Computed values

We ran rigid-ion Morse (force field) on B8 BaO (-2.4% uniaxial deformation along [1-100], cell otherwise fixed) and found that its E_strain is 2.913 meV/atom and its uniaxial stress (tension positive) is -1.867 GPa.
When Li3Cd in Fm-3m (uniaxial strain ∥ [111]: -1.5%) is calculated with PET-OMAD-S (machine-learned potential), the E_strain is 0.610 meV/atom and the uniaxial stress (tension positive) is -0.730 GPa.
We ran GGA-PBEsol on tetragonal WO3 in P4/nmm (biaxially strained by +0.75% in the (001) plane) and found that its E_strain is 2.150 meV/atom and its avg. in-plane stress (+ = tension) is 3.574 GPa.
We ran r2SCAN+D3(BJ)-ATM on In3AsSb2 in Imm2 (biaxially strained by +0.75% in the (001) plane) and found that its E_strain is 0.740 meV/atom and its avg. in-plane stress (+ = tension) is 0.481 GPa.
We ran GGA-PBEsol on Ca2AuAs in Fm-3m (biaxially strained by +3% in the (110) plane) and found that its E_strain is 12.60 meV/atom and its avg. in-plane stress (+ = tension) is 2.818 GPa.
We ran GGA-PBEsol on HfO2 in P42/nmc (-1% biaxial strain in the (110) plane) (remark: doubtful) and found that its E_strain is 3.455 meV/atom.
When ordered Hf0.75Zr0.25O2 in Pmm2 (biaxially strained by +1.2% in the (100) plane) is calculated with MACE-MPA-0 (machine-learned potential), the E_strain is 2.245 meV/atom and the avg. in-plane stress (+ = tension) is 2.556 GPa.
We ran PBE+D3(BJ) on Hf3ZrSe5Te3 in Pm (-4.5% biaxial strain in the (001) plane) and found that its E_strain is 35.53 meV/atom and its avg. in-plane stress (+ = tension) is -5.052 GPa.
We ran GGA-PBEsol on ScIn2AlO6 in R3 (uniaxial strain ∥ [0001]: -1%) and found that its E_strain is 0.796 meV/atom and its uniaxial stress (tension positive) is -1.972 GPa.
When NaLiAl2O4 in C2/m (shear strain of +2.4% between the [001] and [010] directions) is calculated with SevenNet-l3i5+D3(BJ) (machine-learned potential), the E_strain is 1.931 meV/atom and the shearing stress is 2.923 GPa.
When ordered Cd0.5Zn0.5O in P3m1 (biaxially strained by -0.75% in the (0001) plane) is calculated with GGA-PBE, the E_strain is 0.721 meV/atom and the avg. in-plane stress (+ = tension) is -1.059 GPa.
We ran GGA-PBE on LiAg3Cl4 in P-43m (biaxially strained by -1% in the (001) plane) and found that its E_strain is 0.244 meV/atom and its avg. in-plane stress (+ = tension) is -0.136 GPa.
We ran MACE-MPA-0 (machine-learned potential) on FeCoB2 in Pmn21 (biaxially strained by -1.5% in the (010) plane) and found that its E_strain is 5.313 meV/atom and its avg. in-plane stress (+ = tension) is -7.529 GPa.
We ran GGA-PBEsol on Sc2GaAlO6 in P-6m2 ((0001)-plane biaxial strain: -3.6%, cell clamped out of plane) (remark: doubtful) and found that its E_strain is 46.70 meV/atom.
When In2Ga3P3As2 in Cm ((100)-plane biaxial strain: -2.25%, cell clamped out of plane) is calculated with GGA-PBE, the E_strain is 12.69 meV/atom and the avg. in-plane stress (+ = tension) is -3.836 GPa.
We ran PET-OMat-S (machine-learned potential) on KLiSe in P4/nmm (+1.6% uniaxial strain along [100]) and found that its E_strain is 0.785 meV/atom and its uniaxial stress (tension positive) is 0.629 GPa.
When In3P2As in I-4m2 (biaxially strained by -0.8% in the (100) plane) is calculated with GGA-PBEsol, the E_strain is 1.279 meV/atom and the avg. in-plane stress (+ = tension) is -0.980 GPa.
We ran GGA-PBE on TaWC2 in P4/mmm (biaxially strained by +2.4% in the (001) plane) (remark: doubtful) and found that its E_strain is 30.34 meV/atom.
When a two-dimensional (2D) nanosheet of ordered W0.5Mo0.5S2 (ε_biax = +1% in plane) is calculated with GFN1-xTB (tight binding), the E_strain is 2.299 meV/atom and the mean in-plane 2D stress (positive = tensile) is 1.184 N/m.
We ran MACE-MPA-0 (machine-learned potential) on ZrWSn2S8 in C2/m (shear strain of +3.38% between the [010] and [001] directions) and found that its E_strain is 1.120 meV/atom and its shearing stress is 0.461 GPa.
We ran r²SCAN on Zn4SnSiO8 in I-4 (-1.5% biaxial strain in the (110) plane) and found that its E_strain is 3.133 meV/atom and its avg. in-plane stress (+ = tension) is -2.659 GPa.
When zinc-blende GaAs in F-43m (+0.75% biaxial strain in the (001) plane) is calculated with RPBE, the E_strain is 0.822 meV/atom and the avg. in-plane stress (+ = tension) is 0.705 GPa.
When Sn2CSi5 in Cmm2 (uniaxial strain ∥ [010]: -2.25%) is calculated with r²SCAN, the E_strain is 4.911 meV/atom and the uniaxial stress (tension positive) is -3.440 GPa.
We ran SevenNet-0 (machine-learned potential) on a sheet of TaSnS3Se (+1% biaxial strain in its plane) and found that its E_strain is 1.237 meV/atom and its mean in-plane 2D stress (positive = tensile) is 0.501 N/m.
We ran MACE-MPA-0 (machine-learned potential) on galena (PbS) in Fm-3m (+2.25% biaxial strain in the (001) plane) and found that its E_strain is 9.779 meV/atom and its avg. in-plane stress (+ = tension) is 2.392 GPa.
We ran GGA-PBE on SnGe3Si2N8 in Pm (shear strain of +3% between the [001] and [010] directions) and found that its E_strain is 1.931 meV/atom and its shearing stress is 1.631 GPa.
We ran MACE-MPA-0+D3(BJ) (machine-learned potential) on RbKCu2O4 in Amm2 (biaxially strained by +0.8% in the (001) plane) (remark: doubtful: it relaxed to a cell whose proportions differ from the given one's by over 8%) and found that its E_strain is 0.666 meV/atom and its avg. in-plane stress (+ = tension) is 0.733 GPa.
When Ca2TiGeN4 in I-4 (uniaxial strain ∥ [100]: -1%) is calculated with PET-OMAD-S+D3(BJ) (machine-learned potential), the E_strain is -7.125 meV/atom and the uniaxial stress (tension positive) is 0.242 GPa.
We ran GGA-PBE on SnSi5C4Ge2 in P3m1 (uniaxial strain ∥ [1-100]: -2.4%) (remark: doubtful) and found that its E_strain is 3.511 meV/atom.
When Ba2LaFe3O9 in P-3m1 (+2% uniaxial deformation along [11-20], cell otherwise fixed) is calculated with PET-OMat-S (machine-learned potential), the E_strain is 3.824 meV/atom and the uniaxial stress (tension positive) is 4.700 GPa.
We ran GGA-PBE on LaLuO3 in P3m1 ((0001)-plane biaxial strain: -2.4%, cell clamped out of plane) and found that its E_strain is 20.11 meV/atom and its avg. in-plane stress (+ = tension) is -9.389 GPa.
When Ga2NAs in P-4m2 (shear strain of +3.38% between the [100] and [001] directions) is calculated with PET-OMAD-S (machine-learned potential), the E_strain is 4.180 meV/atom and the shearing stress is 2.342 GPa.